First-principles data

Within HSE06 on r2SCAN geometries, an O atom (bonded to 1 In and 2 Ga; 3.92 Å from the defect) at interstitial H (charge -1; as H on metal; nearest metals Ga at 1.6 Å, In at 2.5 Å, Ga at 3.0 Å, Ga at 3.2 Å and Ga at 3.5 Å) in amorphous In-Ga-O with In:Ga = 1:5 (remark: such values missed their lab check; a learned potential made the glass; usually not the lowest form at this charge) is found to have a C_Q(¹⁷O) of 6.56 MHz.
Within LAK on r2SCAN geometries, an O atom (bonded to 1 In and 3 Zn; 3.92 Å from the defect) at interstitial H (charge -1; as a hydroxyl; nearest metals Zn at 2.4 Å, Zn at 2.5 Å, Zn at 2.6 Å, In at 2.8 Å and Zn at 3.1 Å) in amorphous InGaZnO_x (In/Ga/Zn molar ratio 1/1/2) (remark: such values missed their lab check; a learned potential made the glass; it may ionize in a larger cell; metals trap two of the electrons, and in HSE06 such forms are almost never as stable as charge +1; the sign means little, as η is near 1) is found to have a C_Q(¹⁷O) of -2.65 MHz.
An O atom (bonded to 3 In and 1 Zn; 3.75 Å from the defect) at interstitial H (charge -1; as a hydroxyl; nearest metals Zn at 2.3 Å, Zn at 2.6 Å, In at 2.9 Å, In at 3.0 Å and In at 3.3 Å) in amorphous InGaZnO4 of low density (5.24 g/cm³) was studied in r2SCAN (remark: such values missed their lab check; a learned potential made the glass; metals trap two of the electrons, and in HSE06 such forms are almost never as stable as charge +1), where its C_Q(¹⁷O) equals 2.66 MHz and its electric-field-gradient (EFG) asymmetry η equals 0.77.
Within r2SCAN with semicore states, an O atom (bonded to 1 In, 1 Ga and 1 Zn at 1.83 to 2.09 Å) in amorphous InGaZnO_x (In/Ga/Zn molar ratio 2/2/1) (undefected host, quenched structure no. 3) (remark: such values missed their lab check; a learned potential made the glass) is found to have a C_Q(¹⁷O) of 5.73 MHz.